Computed values

PBEsol+DMFT run on FeNiAu2 in P4mm finished: max. long-lived d moment (PM state) = 2.539 μB, max. instantaneous d moment = 2.743 μB
PBEsol+DMFT run on CoNiZnGe in F-43m, (110) surface, 8.1 Å film finished: max. long-lived d moment (PM state) = 0.381 μB, max. instantaneous d moment = 1.442 μB, mass enhancement m*/m = 1.563
PBEsol+DMFT run on Sc2Ru6B in Fm-3m finished: max. long-lived d moment (PM state) = 0.168 μB, max. instantaneous d moment = 1.526 μB, mass enhancement m*/m = 1.202
PBEsol+DMFT run on NbFeIr2 in P4/mmm, neutral iron-on-niobium antisite defect, calculated in a cell of 32 atoms finished: max. long-lived d moment (PM state) = 2.567 μB, max. instantaneous d moment = 2.818 μB
PBEsol+DMFT run on ordered Ta0.5Nb0.5Fe3 in P4/mmm finished: max. long-lived d moment (PM state) = 0.760 μB, max. instantaneous d moment = 1.896 μB, mass enhancement m*/m = 2.074
PBEsol+DMFT run on SrCo2Ga2(100) surface in P4/nmm, t_film = 6.2 Å finished: max. long-lived d moment (PM state) = 0.633 μB, max. instantaneous d moment = 1.502 μB, mass enhancement m*/m = 1.705
PBEsol+DMFT run on Ti4TaV3C4 in R3m finished: max. long-lived d moment (PM state) = 0.206 μB, max. instantaneous d moment = 1.805 μB
PBEsol+DMFT run on Fe15Ni in Pm-3m finished: max. long-lived d moment (PM state) = 2.018 μB, max. instantaneous d moment = 2.472 μB
PBEsol+DMFT run on wüstite (iron(II) oxide) finished: max. long-lived d moment (PM state) = 3.845 μB, max. instantaneous d moment = 3.865 μB
PBEsol+DMFT run on IrCo5(10-10) surface in P-62m, t_film = 7.5 Å finished: max. long-lived d moment (PM state) = 1.413 μB, max. instantaneous d moment = 1.830 μB, mass enhancement m*/m = 2.912
PBEsol+DMFT run on TiWCo4 in P-6m2 finished: max. long-lived d moment (PM state) = 0.384 μB, max. instantaneous d moment = 1.613 μB
PBEsol+DMFT run on Ta2WMn in Fm-3m finished: max. long-lived d moment (PM state) = 0.274 μB, max. instantaneous d moment = 1.977 μB, mass enhancement m*/m = 1.211
PBEsol+DMFT run on CaMn2As2 in P-3m1, selenium substituting for arsenic, 1-in-12 replacement finished: max. long-lived d moment (PM state) = 4.641 μB, max. instantaneous d moment = 4.681 μB
PBEsol+DMFT run on molybdenum monoarsenide in P-6m2 finished: max. long-lived d moment (PM state) = 0.091 μB, max. instantaneous d moment = 1.747 μB, mass enhancement m*/m = 1.112
PBEsol+DMFT run on Ni2Zn2Ge in P-3m1 finished: max. long-lived d moment (PM state) = 0.044 μB, max. instantaneous d moment = 0.932 μB, mass enhancement m*/m = 1.162
PBEsol+DMFT run on ZrIrPdAl in F-43m, (110) surface, 4.5 Å film finished: max. long-lived d moment (PM state) = 0.019 μB, max. instantaneous d moment = 0.743 μB, mass enhancement m*/m = 1.005
PBEsol+DMFT run on Mg2MnIr5B2 in P4/mbm (remark: not the ground state) finished: max. long-lived d moment (PM state) = 3.242 μB, max. instantaneous d moment = 3.475 μB
PBEsol+DMFT run on BaMnS2O8 in P321, neutral oxygen interstitial, calculated in a cell of 36 atoms finished: max. long-lived d moment (PM state) = 4.856 μB, max. instantaneous d moment = 4.870 μB
PBEsol+DMFT run on Sc2MnPt9 in P4/mmm finished: max. long-lived d moment (PM state) = 3.948 μB, max. instantaneous d moment = 4.046 μB
PBEsol+DMFT run on MoFeGa in P-62m, neutral missing iron atom (next to 2 Fe, 6 Ga and 3 Mo), calculated in a cell of 27 atoms finished: max. long-lived d moment (PM state) = 0.426 μB, max. instantaneous d moment = 1.847 μB
PBEsol+DMFT run on Co8Al7W in I4/mmm, close dopant pair finished: max. long-lived d moment (PM state) = 0.319 μB, max. instantaneous d moment = 1.399 μB
PBEsol+DMFT run on Ca4Fe4P4CN3 in I4mm finished: max. long-lived d moment (PM state) = 0.229 μB, max. instantaneous d moment = 1.636 μB, mass enhancement m*/m = 1.413
PBEsol+DMFT run on CrPt6Ga in P4/mmm finished: max. long-lived d moment (PM state) = 3.503 μB, max. instantaneous d moment = 3.754 μB
PBEsol+DMFT run on Mg4NiPtS8 in C2/m finished: max. long-lived d moment (PM state) = 0.157 μB, max. instantaneous d moment = 1.135 μB, mass enhancement m*/m = 1.106
PBEsol+DMFT run on HfMn8Al3 in P3m1, neutral Al vacancy (next to 4 Al and 12 Mn), 36-atom cell finished: max. long-lived d moment (PM state) = 1.842 μB, max. instantaneous d moment = 2.666 μB
PBEsol+DMFT run on Ba2MnO4 in I4/mmm, Rb substituting for Ba, 1 in 10 (remark: not the ground state) finished: max. long-lived d moment (PM state) = 2.821 μB, max. instantaneous d moment = 3.070 μB
PBEsol+DMFT run on MnO2 in Pnnm, neutral Li interstitial, 24-atom cell finished: max. long-lived d moment (PM state) = 2.895 μB, max. instantaneous d moment = 3.111 μB
PBEsol+DMFT run on tistarite (titanium(III) oxide) finished: max. long-lived d moment (PM state) = 0.144 μB, max. instantaneous d moment = 1.329 μB
PBEsol+DMFT run on Cr2Pd2C, (10-11) film, about 7 Å thick (on the ordered crystal's own axes), with Fe for the outermost Cr finished: max. long-lived d moment (PM state) = 1.978 μB, max. instantaneous d moment = 2.419 μB, mass enhancement m*/m = 2.289
PBEsol+DMFT run on TiGe2 in P21/m finished: max. long-lived d moment (PM state) = 0.073 μB, max. instantaneous d moment = 1.631 μB, mass enhancement m*/m = 1.125
PBEsol+DMFT run on RhNiSi2 in P4mm, cobalt substituting for nickel, 1-in-8 replacement finished: max. long-lived d moment (PM state) = 0.176 μB, max. instantaneous d moment = 1.340 μB
PBEsol+DMFT run on Hf2MoGa5 in I4/mmm, neutral missing molybdenum atom, calculated in a cell of 32 atoms finished: max. long-lived d moment (PM state) = 0.175 μB, max. instantaneous d moment = 1.727 μB